Calculated properties

formula & space group & case & theory & remark & result \\
\hline
β-Si$_3$N$_4$ & P6$_3$/m & iridium interstitial, q = -3 & r2SCAN meta-GGA & - & Bader charge of N (mean over 2 atoms 2.9 Å from the defect's centre) -2.28 e; Bader charge of N (mean over 2 atoms 3.0 Å from the defect's centre) -2.29 e; Bader charge of Si (one atom 3.2 Å from the defect's centre) 3.07 e; Bader charge of N (mean over 2 atoms 3.2 Å from the defect's centre) -2.32 e; Bader charge of Si (one atom 3.3 Å from the defect's centre) 3.07 e; Bader charge of N (mean over 3 atoms 4.1 Å from the defect's centre) -2.28 e \\
Hf & P6$_3$/mmc & $\mathrm{Ni_{i}}$ migration & r2SCAN meta-GGA & not checked against measurements; a lower path may be missing; activation energies built on it missed their lab check & migration barrier (along [001]) 0.27 eV; upper bound on the migration barrier (in all three dimensions) 0.40 eV \\
Mn on Mo sites at the (211) twin boundary in C11b MoSi$_2$ & - & one solute per 0.85 nm² of boundary area & RPBE & not checked against measurements & segregation energy from a substitutional site in bulk MoSi2 (negative if bound) (most stable site) -0.44 eV \\
4H-SiC & P63mc & Cl on C's site next to Ti on Si's site, 4H polytype, charge +2, spin 1/2, on the quasi-cubic site of C and the quasi-cubic site of Si, about Cs symmetry, nucleus: Ti with 4 C at 1.96 to 2.34 Å, 1 Cl at 2.42 Å and 1 Si at 2.62 Å, part of the defect and with the most spin & r²SCAN on HSE06 geometries & transition-metal guests' couplings missed their lab check; the orbital term is left out, and may be large; in a test radical the isotropic part was over 25% off the all-electron value & axial ⁴⁷Ti hyperfine coupling b (A∥ = a + 2b) 10.2 MHz \\
amorphous InGaZnO$_4$ & - & O atom (neighbours Ga at 1.85 Å (which has 4 O), Zn at 1.99 Å (4 O), Zn at 2.00 Å (4 O), In at 2.44 Å (5 O); 1.94 Å from the defect) at an O vacancy (charge +2; the missing O was bonded to 1 In and 2 Zn; nearest metals Zn at 2.0 Å, In at 2.2 Å, Zn at 2.4 Å, Ga at 2.7 Å and Ga at 2.7 Å) & HSE06 ΔSCF on r²SCAN geometries & not checked against measurements; a learned potential made the glass; without the cell's charged background, about 0.2 eV higher per unit of positive charge & core-level O 1s binding-energy shift (relative to its element's mean in the defect-free film) 0.62 eV \\
HfO$_2$/SiO$_2$/Si(110) & - & O atom (bonded to 3 Hf at 2.02 to 2.28 Å; 5.2 Å from the defect's centre; 3.2 Å into the amorphous HfO2 from the SiO2/HfO2 interface nearest the channel's lower face) at interstitial H (charge +1; 5.2 Å into the amorphous HfO2 from the SiO2/HfO2 interface nearest the channel's lower face) in a stack & PBEsol ΔSCF on HSE06 geometries & atoms' shifts narrowly missed their lab check; one small model of the interface; includes a wider rearrangement of the stack; a final state kept from drawing electrons into an empty level; includes this model's interface dipole & core-level O 1s binding-energy shift (relative to the mean line inside the amorphous SiO2 on the channel's upper face without the defect) -1.24 eV; initial-state part of the O 1s shift (relative to the mean line inside the amorphous SiO2 on the channel's upper face without the defect) -0.04 eV; final-state (screening) part of the O 1s shift (relative to the mean line inside the amorphous SiO2 on the channel's upper face without the defect) -1.20 eV \\
distorted form of the adsorbate-free c-TaN(100) surface & - & surface Ta atom (bonded to 5 N, and to C of the adsorbate; 0.5 Å below the adsorbate-free surface's top heavy atom; one of 2 alike) beside intact adsorbed pyrrole, at a coverage of 0.65/nm² & r²SCAN on r²SCAN+rVV10 geometries & the thin slab distorts; the surface is metastable, as it has a lower form & Bader charge of Ta (ground state) 1.92 e; Bader charge of Ta (with the core hole, counting its charge) 1.41 e; range of the initial-state Ta 4f7/2 shifts over the like atoms (highest less lowest) 0.18 eV \\
gaseous Nb(NtBu)(OH)2 & - & name: (tert-butylimido)dihydroxoniobium & binary-encounter-Bethe (BEB) theory on G0W0 levels//ωB97X-D3(BJ) & not checked against measurements & peak total electron-impact ionization cross section 23.7 Å²; electron energy at the peak of the ionization cross section 76 eV \\